r2SCAN meta-GGA run on MoNiSi (space group Pnma) finished: volume = 13 Å³/atom
r2SCAN meta-GGA run on Co2AlSi, (110) thin film, about 8 Å thick (on the ordered crystal's own axes), with In for the outermost Al finished: magnetic moment = 0.3 μB/atom
HSE06 hybrid DFT run on Ca4Te3Se (space group Pm-3m, #221) finished: computed widest gap near the Fermi level = 2.462 eV, computed gap between filled and empty levels = 2.462 eV
r2SCAN meta-GGA run on SrAg5Se4 (space group Immm, #71), neutral v_Se (6-fold site), 30-atom cell, from the pure elements (remark: doubtful: it includes the strain energy of another functional's geometry) finished: formation energy = 1.6 eV
rVV10 run on Ga8Te4Se3S (space group P1) finished: lattice constant a = 4.000 Å, lattice constant b = 6.902 Å, lattice constant c = 16.93 Å
DFT (PBEsol) run on La6As2SeS3 (space group C2/m, #12), neutral S_As, 36-atom cell finished: density of states within about 0.4 eV of the Fermi level = 0.482 states/eV per atom
r2SCAN meta-GGA run on TiRu2Ge (space group Fm-3m, #225), (1 1 0) face, 8.5 Å film finished: density of states within about 0.2 eV of the Fermi level = 0.472 states/eV per atom
r2SCAN meta-GGA run on Ta4W3Mo (space group Pmmm), Hf substituting for Ta (next to 4 Mo and 4 W), 1 in 16 finished: substitution energy = 0.7 eV
r2SCAN meta-GGA run on Y2RuIr3Si4 (space group P-4m2, #115) finished: density of states within about 0.4 eV of the Fermi level = 0.466 states/eV per atom
GLLB-SC run on ZnCdSi2As4 (space group I-4, #82) finished: hole mass (harmonic mean over directions) = 0.206 m_e
HSE06 hybrid DFT run on Sc5Se4S (space group Immm) finished: computed band gap = 0.0 eV
AM05 run on Mg2MnO3 (space group C2/m), In substituting for Mg, 1 in 8 (remark: doubtful) finished: net spin moment of the cell = 0.000 μB, largest spin moment on one atom = 4.310 μB
TASK run on SrHOI (space group C2/m, #12), Br_I, 25% Br finished: computed widest gap near the Fermi level = 6.731 eV, computed gap between filled and empty levels = 6.731 eV
HSE06+D3(BJ) run on AgNCO (space group P21/m), Ta substituting for Ag, 1 in 8 finished: computed gap between filled and empty levels = 1.094 eV, net spin moment of the cell = 2 μB, largest spin moment on one atom = 0.767 μB
r²SCAN+SOC run on ScPdGa (space group Pnma, #62), (0 0 1) face, 15.0 Å film finished: surface energy = 1.9 J/m2
DFT (PBEsol) run on Mg3IrAu2 (space group P4/mmm, #123), (1 1 0) face, 4.4 Å film finished: work function = 3.6 eV
DFT (PBEsol) run on Ta4AuC2P (space group P-6m2, #187), neutral C_Au, 32-atom cell finished: density of states within about 0.4 eV of the Fermi level = 0.343 states/eV per atom
optB88-vdW run on Ti5Nb (space group P2/m, #10) finished: density of states within about 0.4 eV of the Fermi level = 1.598 states/eV per atom
optPBE-vdW run on UBN (space group Cmcm) finished: density of states within about 0.2 eV of the Fermi level = 1.282 states/eV per atom
vdW-DF-C09 run on TiMo3Se2Te6 (space group P3m1, #156), neutral v_Te (site 3 of 6), 36-atom cell finished: density of states within about 0.4 eV of the Fermi level = 0.374 states/eV per atom
r2SCAN meta-GGA run on Zr4GaPN2 (space group P-6m2, #187), (11-20) face, 5.0 Å film finished: surface energy = 1.8 J/m2
HSE06 hybrid DFT run on pyroxene-type BiGaO3, (0 0 1) face, 5.0 Å film finished: surface energy = 0.9 J/m2
DFT (PBEsol) run on Ir3Al4 (space group R-3m, #166), neutral v_Al (13-fold site), 28-atom cell, Al-rich finished: formation energy = 3.6 eV
HSE06 hybrid DFT run on Sc2In2Al3N7 (space group Cm, #8) finished: computed band gap = 3.1 eV